Calculated properties

[HSE06 + Boltzmann transport with a constant mean free path] r-Al2Ti, r2SCAN structure (remark: the same calculation in r2SCAN missed its lab check; so anisotropic that a polycrystal's value can lie far from the mean): single-band carrier concentration at 295 K from the absolute value of the mean RH = 5.72 ×10²² cm⁻³, μH(295 K) per nm of mean free path = 0.510 cm²/Vs
[r2SCAN + Boltzmann transport with a constant mean free path] Rh8Ca3B6 in Fmmm, orthorhombic, r2SCAN structure, axes a < b < c (remark: this method missed its lab check): single-band carrier concentration at 295 K from the absolute value of the mean RH = 1.80 ×10²² cm⁻³, μH(295 K) per nm of mean free path = 1.63 cm²/Vs
[PBEsol + Boltzmann transport with a constant mean free path] α-NiAs2, r2SCAN structure, axes a < b < c (remark: the same calculation in r2SCAN missed its lab check): single-band carrier concentration at 295 K from the absolute value of the mean RH = 1.17 ×10²² cm⁻³, μH(295 K) per nm of mean free path = 1.19 cm²/Vs
[LAK + Boltzmann transport with a constant mean free path] Tl5La3 in Cmcm, orthorhombic, r2SCAN structure, axes b < a < c (remark: the same calculation in r2SCAN missed its lab check): single-band carrier concentration at 295 K from the absolute value of the mean RH = 1.82 ×10²² cm⁻³, μH(295 K) per nm of mean free path = 1.08 cm²/Vs
[LAK + Boltzmann transport with a constant mean free path] SnLa in Cmcm, orthorhombic, r2SCAN structure, axes c < a < b (remark: the same calculation in r2SCAN missed its lab check; so anisotropic that a polycrystal's value can lie far from the mean): single-band carrier concentration at 295 K from the absolute value of the mean RH = 1.70 ×10²² cm⁻³, μH(295 K) per nm of mean free path = 1.56 cm²/Vs
[PBEsol + Boltzmann transport with a constant mean free path] Ga2Au3Rb in Pnma, orthorhombic, r2SCAN structure, axes b < c < a (remark: the same calculation in r2SCAN missed its lab check; so anisotropic that a polycrystal's value can lie far from the mean): single-band carrier concentration at 295 K from the absolute value of the mean RH = 1.21 ×10²² cm⁻³, μH(295 K) per nm of mean free path = 1.70 cm²/Vs
[PBEsol + Boltzmann transport with a constant mean free path] monoclinic Ni4B3, r2SCAN structure, axes b < a < c (remark: the same calculation in r2SCAN missed its lab check): single-band carrier concentration at 295 K from the absolute value of the mean RH = 5.34 ×10²² cm⁻³, μH(295 K) per nm of mean free path = 0.724 cm²/Vs
[HSE06 + Boltzmann transport with a constant mean free path] HfVSi in P4/nmm, r2SCAN structure (remark: the same calculation in r2SCAN missed its lab check; so anisotropic that a polycrystal's value can lie far from the mean): single-band carrier concentration at 295 K from the absolute value of the mean RH = 3.55 ×10²² cm⁻³, μH(295 K) per nm of mean free path = 1.06 cm²/Vs
[LAK + Boltzmann transport with a constant mean free path] PtNbSi in Pnma, orthorhombic, r2SCAN structure, axes b < a < c (remark: the same calculation in r2SCAN missed its lab check): single-band carrier concentration at 295 K from the absolute value of the mean RH = 1.93 ×10²² cm⁻³, μH(295 K) per nm of mean free path = 1.61 cm²/Vs
[r2SCAN + Boltzmann transport with a constant mean free path] Bi3PbIn4 in I4/mcm, tetragonal, r2SCAN structure (remark: this method missed its lab check; without dispersion, so weakly bound layers or chains may lie too far apart; so anisotropic that a polycrystal's value can lie far from the mean): single-band carrier concentration at 295 K from the absolute value of the mean RH = 0.693 ×10²² cm⁻³, μH(295 K) per nm of mean free path = 3.90 cm²/Vs
[r2SCAN + Boltzmann transport with a constant mean free path] PdMgCa in Pnma, orthorhombic, r2SCAN structure, axes b < a < c (remark: this method missed its lab check; the bands' parts of the mean Hall coefficient nearly cancel, so unequal scattering could change even its sign): single-band carrier concentration at 295 K from the absolute value of the mean RH = 7.00 ×10²² cm⁻³, μH(295 K) per nm of mean free path = 0.545 cm²/Vs
[r2SCAN + Boltzmann transport with a constant mean free path] Hg7K2 in P-3m1, trigonal, r2SCAN structure (remark: this method missed its lab check; the bands' parts of the mean Hall coefficient nearly cancel, so unequal scattering could change even its sign): single-band carrier concentration at 295 K from the absolute value of the mean RH = 10.0 ×10²² cm⁻³, μH(295 K) per nm of mean free path = 0.256 cm²/Vs